First-principles data

crystal & space group & theory & result \\
\hline
OsCuPbO$_{5}$ & C2/c & r²SCAN & unsigned on-site spin magnetic moment (Cu, w/ SOC) 0.18 μ_B; unsigned on-site spin magnetic moment (Os, w/ SOC) 0.23 μ_B \\
PuCe$_{2}$N$_{3}$ & Immm & r²SCAN & unsigned on-site spin magnetic moment (Ce, w/ SOC) 0.49 μ_B; unsigned on-site spin magnetic moment (Pu, w/ SOC) 4.05 μ_B \\
SnMn$_{4}$Te$_{8}$ & R-3m & r2SCAN+rVV10 & unsigned on-site spin magnetic moment (Te, w/ SOC) 0.17 μ_B; total spin magnetization with SOC 14.31 μB per formula unit \\
HfMnO$_{4}$ & P2/c & r2SCAN+U & unsigned on-site spin magnetic moment (Mn, w/ SOC) 2.53 μ_B \\
UGaTlBr$_{6}$ & P-31c & r2SCAN+U & unsigned on-site spin magnetic moment (U, w/ SOC) 1.86 μ_B; total spin magnetization with SOC 1.90 μB per formula unit \\
PuTl$_{4}$O$_{5}$ & I4/m & r²SCAN & unsigned on-site spin magnetic moment (Pu, w/ SOC) 1.79 μ_B \\
RuBi$_{2}$AgO$_{8}$ & Cmmm & r²SCAN & unsigned on-site spin magnetic moment (Ru, w/ SOC) 1.26 μ_B \\
Zn$_{3}$PuAs$_{3}$ & R-3 & r²SCAN & unsigned on-site spin magnetic moment (Pu, w/ SOC) 4.69 μ_B \\
MoCrCoIr & Pmmm & r²SCAN & unsigned on-site spin magnetic moment (Mo, w/ SOC) 0.49 μ_B; unsigned on-site spin magnetic moment (Cr, w/ SOC) 2.30 μ_B; unsigned on-site spin magnetic moment (Co, w/ SOC) 1.33 μ_B; total spin magnetization with SOC 0.59 μB per formula unit \\
Pt$_{3}$Pd$_{3}$Fe$_{2}$ & Pmmm & r²SCAN & unsigned on-site spin magnetic moment (Fe, w/ SOC) 3.56 μ_B; unsigned on-site spin magnetic moment (Pd, w/ SOC) 0.39 μ_B; unsigned on-site spin magnetic moment (Pt, w/ SOC) 0.42 μ_B; total spin magnetization with SOC 9.23 μB per formula unit \\
PaLa$_{2}$Na$_{2}$Se$_{6}$ & C2/m & r2SCAN+rVV10 & unsigned on-site spin magnetic moment (Pa, w/ SOC) 0.87 μ_B; total spin magnetization with SOC 0.93 μB per formula unit \\
Pt$_{8}$Co$_{2}$Mn & C2/m & r²SCAN & unsigned on-site spin magnetic moment (Mn, w/ SOC) 4.04 μ_B; unsigned on-site spin magnetic moment (Co, w/ SOC) 2.26 μ_B; unsigned on-site spin magnetic moment (Pt, w/ SOC) 0.26 μ_B; total spin magnetization with SOC 10.43 μB per formula unit \\
Np2N2Se & P-3m1 & r²SCAN & unsigned on-site spin magnetic moment (Np, w/ SOC) 2.35 μ_B \\
InRhRuTa & F-43m & r²SCAN & unsigned on-site spin magnetic moment (Ru, w/ SOC) 0.41 μ_B; unsigned on-site spin magnetic moment (Rh, w/ SOC) 0.40 μ_B; total spin magnetization with SOC 0.88 μB per formula unit \\
UPaO$_{5}$ & C2/c & r²SCAN & unsigned on-site spin magnetic moment (U, w/ SOC) 0.81 μ_B \\
MnFr$_{2}$Br$_{6}$ & Fm-3m & r2SCAN+U+rVV10 & unsigned on-site spin magnetic moment (Mn, w/ SOC) 3.58 μ_B \\
Au$_{5}$Ni$_{3}$ & Cmmm & r²SCAN & unsigned on-site spin magnetic moment (Ni, w/ SOC) 0.66 μ_B \\
AgYbF$_{4}$ & I4/mcm & r²SCAN & unsigned on-site spin magnetic moment (Yb, w/ SOC) 0.85 μ_B \\
Na3ScNp2S6 & C2/m & r²SCAN & unsigned on-site spin magnetic moment (Np, w/ SOC) 3.46 μ_B; total spin magnetization with SOC 7.73 μB per formula unit \\
MnSb$_{4}$SeS$_{6}$ & C2/m & r2SCAN+rVV10 & unsigned on-site spin magnetic moment (Mn, w/ SOC) 4.26 μ_B \\
GaIrCoMg & F-43m & r²SCAN & unsigned on-site spin magnetic moment (Co, w/ SOC) 1.34 μ_B \\
U2Rh2Sn & P4/mbm & r²SCAN & unsigned on-site spin magnetic moment (U, w/ SOC) 1.71 μ_B \\
Pd$_{9}$VSb$_{2}$ & P4/mmm & r²SCAN & unsigned on-site spin magnetic moment (V, w/ SOC) 1.91 μ_B \\
PuIn2Bi & P4/mmm & r2SCAN+rVV10 & unsigned on-site spin magnetic moment (Pu, w/ SOC) 5.12 μ_B \\